Calculated properties

Ba<sub>2</sub>Au<sub>2</sub>SbAs (space group P-6m2), antimony-121 Mössbauer spectra
functional: r²SCAN+rVV10
δ(Sb) relative to InSb: 1.28 mm/s
electric quadrupole interaction parameter eQV_zz for antimony: 9.27 mm/s
Sb-site V<sub>zz</sub>: -21.2 ×10²¹ V/m²
EFG asymmetry (Sb): 0.00

Cs3LuSb2O6 (space group #164), Mössbauer hyperfine parameters of 121Sb
functional: DFT-r2SCAN
δ(Sb) relative to InSb: 0.51 mm/s
electric quadrupole interaction parameter eQV_zz for antimony: 12.62 mm/s
Sb-site V<sub>zz</sub>: -28.8 ×10²¹ V/m²
EFG asymmetry (Sb): 0.00

Ba<sub>2</sub>GaSbO<sub>6</sub> (space group Fm-3m), antimony-121 Mössbauer spectra
functional: DFT-r2SCAN
δ(Sb) relative to InSb: 8.11 mm/s
electric quadrupole interaction parameter eQV_zz for antimony: 0.00 mm/s

Sc<sub>2</sub>Ir<sub>5</sub>Sb (space group Pbam), antimony-121 Mössbauer spectra
functional: DFT-r2SCAN
δ(Sb) relative to InSb: 3.29 mm/s
electric quadrupole interaction parameter eQV_zz for antimony: 3.70 mm/s
Sb-site V<sub>zz</sub>: -8.44 ×10²¹ V/m²
EFG asymmetry (Sb): 0.61

Cu<sub>9</sub>SbAs<sub>2</sub>S<sub>12</sub> (space group I-42m), antimony-121 Mössbauer spectra
functional: DFT-r2SCAN
δ(Sb) relative to InSb: -0.71 mm/s
electric quadrupole interaction parameter eQV_zz for antimony: 0.07 mm/s
Sb-site V<sub>zz</sub>: -0.163 ×10²¹ V/m²
EFG asymmetry (Sb): 0.00

Sc5Ru6Sb (space group Immm), 121Sb Mössbauer spectrum
functional: DFT-r2SCAN
δ(Sb) relative to InSb: 3.43 mm/s
electric quadrupole interaction parameter eQV_zz for antimony: 0.80 mm/s
Sb-site V<sub>zz</sub>: -1.83 ×10²¹ V/m²
EFG asymmetry (Sb): 0.17

half-Heusler ZrNiSb, antimony-121 Mössbauer spectra
functional: DFT-r2SCAN
δ(Sb) relative to InSb: 2.79 mm/s
electric quadrupole interaction parameter eQV_zz for antimony: 0.00 mm/s

FrSnSbTe3 (space group P21/m), 121Sb Mössbauer spectrum
functional: r²SCAN+rVV10
δ(Sb) relative to InSb: -7.02 mm/s
electric quadrupole interaction parameter eQV_zz for antimony: 0.98 mm/s
Sb-site V<sub>zz</sub>: -2.23 ×10²¹ V/m²
EFG asymmetry (Sb): 0.65

Fr<sub>3</sub>Cu<sub>3</sub>Sb<sub>2</sub> (space group R-3m), antimony-121 Mössbauer spectra
functional: r²SCAN+rVV10
δ(Sb) relative to InSb: 1.29 mm/s
electric quadrupole interaction parameter eQV_zz for antimony: -0.04 mm/s
Sb-site V<sub>zz</sub>: 0.08 ×10²¹ V/m²
EFG asymmetry (Sb): 0.00

MgAg4Sb2 (space group R-3m), 121Sb Mössbauer spectrum
functional: DFT-r2SCAN
δ(Sb) relative to InSb: -0.60 mm/s
electric quadrupole interaction parameter eQV_zz for antimony: -2.73 mm/s
Sb-site V<sub>zz</sub>: 6.22 ×10²¹ V/m²
EFG asymmetry (Sb): 0.00

AuSnSbTe<sub>3</sub> (space group P2<sub>1</sub>/m), antimony-121 Mössbauer spectra
functional: r²SCAN+rVV10
δ(Sb) relative to InSb: -6.08 mm/s
electric quadrupole interaction parameter eQV_zz for antimony: -0.64 mm/s
Sb-site V<sub>zz</sub>: 1.46 ×10²¹ V/m²
EFG asymmetry (Sb): 0.90

Pd<sub>2</sub>Pt<sub>5</sub>Sb (space group Pbam), antimony-121 Mössbauer spectra
functional: DFT-r2SCAN
δ(Sb) relative to InSb: 1.86 mm/s
electric quadrupole interaction parameter eQV_zz for antimony: 2.18 mm/s
Sb-site V<sub>zz</sub>: -4.98 ×10²¹ V/m²
EFG asymmetry (Sb): 0.70

La<sub>3</sub>Ni<sub>3</sub>Sb<sub>4</sub> (space group I-43d), antimony-121 Mössbauer spectra
functional: DFT-r2SCAN
δ(Sb) relative to InSb: 0.81 mm/s
electric quadrupole interaction parameter eQV_zz for antimony: 2.83 mm/s
Sb-site V<sub>zz</sub>: -6.45 ×10²¹ V/m²
EFG asymmetry (Sb): 0.00

Li8Sb2S (space group Immm), 121Sb Mössbauer spectrum
functional: DFT-r2SCAN
δ(Sb) relative to InSb: 2.05 mm/s
electric quadrupole interaction parameter eQV_zz for antimony: 2.40 mm/s
Sb-site V<sub>zz</sub>: -5.47 ×10²¹ V/m²
EFG asymmetry (Sb): 0.02

K<sub>2</sub>SbF<sub>5</sub> (space group Cmcm), antimony-121 Mössbauer spectra
functional: DFT-r2SCAN
δ(Sb) relative to InSb: -4.68 mm/s
electric quadrupole interaction parameter eQV_zz for antimony: 13.81 mm/s
Sb-site V<sub>zz</sub>: -31.5 ×10²¹ V/m²
EFG asymmetry (Sb): 0.08

La<sub>6</sub>SbSe<sub>3</sub>S<sub>2</sub> (space group C2/m), antimony-121 Mössbauer spectra
functional: r²SCAN+rVV10
δ(Sb) relative to InSb: 1.12 mm/s
electric quadrupole interaction parameter eQV_zz for antimony: -0.49 mm/s
Sb-site V<sub>zz</sub>: 1.11 ×10²¹ V/m²
EFG asymmetry (Sb): 0.15

KBe<sub>4</sub>SbO<sub>7</sub> (space group P6<sub>3</sub>mc), antimony-121 Mössbauer spectra
functional: DFT-r2SCAN
δ(Sb) relative to InSb: 8.59 mm/s
electric quadrupole interaction parameter eQV_zz for antimony: 0.12 mm/s
Sb-site V<sub>zz</sub>: -0.28 ×10²¹ V/m²
EFG asymmetry (Sb): 0.00

Ag<sub>2</sub>GeSbTe<sub>4</sub> (space group P2/m), antimony-121 Mössbauer spectra
functional: r²SCAN+rVV10
δ(Sb) relative to InSb: -4.88 mm/s
electric quadrupole interaction parameter eQV_zz for antimony: 0.51 mm/s
Sb-site V<sub>zz</sub>: -1.17 ×10²¹ V/m²
EFG asymmetry (Sb): 0.73

KHgSbTe3 (space group Cmc21), 121Sb Mössbauer spectrum
functional: r²SCAN+rVV10
δ(Sb) relative to InSb: -6.50 mm/s
electric quadrupole interaction parameter eQV_zz for antimony: 0.54 mm/s
Sb-site V<sub>zz</sub>: -1.22 ×10²¹ V/m²
EFG asymmetry (Sb): 0.30

Ti<sub>6</sub>GaSb (space group Amm2), antimony-121 Mössbauer spectra
functional: DFT-r2SCAN
δ(Sb) relative to InSb: 2.79 mm/s
electric quadrupole interaction parameter eQV_zz for antimony: -1.89 mm/s
Sb-site V<sub>zz</sub>: 4.31 ×10²¹ V/m²
EFG asymmetry (Sb): 0.12

Sr5Ge2Sb (space group I4/mcm), 121Sb Mössbauer spectrum
functional: DFT-r2SCAN
δ(Sb) relative to InSb: 1.36 mm/s
electric quadrupole interaction parameter eQV_zz for antimony: -2.09 mm/s
Sb-site V<sub>zz</sub>: 4.76 ×10²¹ V/m²
EFG asymmetry (Sb): 0.00

double perovskite Sr<sub>2</sub>SmSbO<sub>6</sub>, antimony-121 Mössbauer spectra
functional: DFT-r2SCAN
δ(Sb) relative to InSb: 8.25 mm/s
electric quadrupole interaction parameter eQV_zz for antimony: -0.45 mm/s
Sb-site V<sub>zz</sub>: 1.03 ×10²¹ V/m²
EFG asymmetry (Sb): 0.97

Li<sub>4</sub>InSbO<sub>6</sub> (space group C2), antimony-121 Mössbauer spectra
functional: DFT-r2SCAN
δ(Sb) relative to InSb: 7.76 mm/s
electric quadrupole interaction parameter eQV_zz for antimony: 0.63 mm/s
Sb-site V<sub>zz</sub>: -1.44 ×10²¹ V/m²
EFG asymmetry (Sb): 0.84

Ag<sub>2</sub>Au<sub>4</sub>Sb (space group I4/mmm), antimony-121 Mössbauer spectra
functional: DFT-r2SCAN
δ(Sb) relative to InSb: -5.19 mm/s
electric quadrupole interaction parameter eQV_zz for antimony: -5.11 mm/s
Sb-site V<sub>zz</sub>: 11.7 ×10²¹ V/m²
EFG asymmetry (Sb): 0.00

Ru<sub>2</sub>GeSb (space group Pmc2<sub>1</sub>), antimony-121 Mössbauer spectra
functional: DFT-r2SCAN
δ(Sb) relative to InSb: 2.00 mm/s
electric quadrupole interaction parameter eQV_zz for antimony: 7.34 mm/s
Sb-site V<sub>zz</sub>: -16.8 ×10²¹ V/m²
EFG asymmetry (Sb): 0.84

NdFe4Sb12 (space group Im-3), 121Sb Mössbauer spectrum
functional: DFT-r2SCAN
δ(Sb) relative to InSb: -0.62 mm/s
electric quadrupole interaction parameter eQV_zz for antimony: 7.71 mm/s
Sb-site V<sub>zz</sub>: -17.6 ×10²¹ V/m²
EFG asymmetry (Sb): 0.45

CaPd<sub>2</sub>Sb<sub>2</sub> (space group I4/mmm), antimony-121 Mössbauer spectra
functional: DFT-r2SCAN
δ(Sb) relative to InSb: 0.95 mm/s
electric quadrupole interaction parameter eQV_zz for antimony: -7.34 mm/s
Sb-site V<sub>zz</sub>: 16.7 ×10²¹ V/m²
EFG asymmetry (Sb): 0.00

AcZrSbO6 (space group P-31c), 121Sb Mössbauer spectrum
functional: DFT-r2SCAN
δ(Sb) relative to InSb: 8.22 mm/s
electric quadrupole interaction parameter eQV_zz for antimony: -0.42 mm/s
Sb-site V<sub>zz</sub>: 0.96 ×10²¹ V/m²
EFG asymmetry (Sb): 0.00

TlGeSbO<sub>6</sub> (space group P-31c), antimony-121 Mössbauer spectra
functional: DFT-r2SCAN
δ(Sb) relative to InSb: 8.05 mm/s
electric quadrupole interaction parameter eQV_zz for antimony: -2.46 mm/s
Sb-site V<sub>zz</sub>: 5.62 ×10²¹ V/m²
EFG asymmetry (Sb): 0.00

LiMn<sub>2</sub>SbO<sub>6</sub> (space group R3), antimony-121 Mössbauer spectra
functional: DFT-r2SCAN
δ(Sb) relative to InSb: 7.50 mm/s
electric quadrupole interaction parameter eQV_zz for antimony: -1.37 mm/s
Sb-site V<sub>zz</sub>: 3.12 ×10²¹ V/m²
EFG asymmetry (Sb): 0.00

PdSbO<sub>4</sub> (space group P2/c), antimony-121 Mössbauer spectra
functional: DFT-r2SCAN
δ(Sb) relative to InSb: 7.09 mm/s
electric quadrupole interaction parameter eQV_zz for antimony: 1.27 mm/s
Sb-site V<sub>zz</sub>: -2.90 ×10²¹ V/m²
EFG asymmetry (Sb): 0.63

YSbF<sub>8</sub> (space group P2<sub>1</sub>/m), antimony-121 Mössbauer spectra
functional: DFT-r2SCAN
δ(Sb) relative to InSb: 10.08 mm/s
electric quadrupole interaction parameter eQV_zz for antimony: 2.90 mm/s
Sb-site V<sub>zz</sub>: -6.61 ×10²¹ V/m²
EFG asymmetry (Sb): 0.36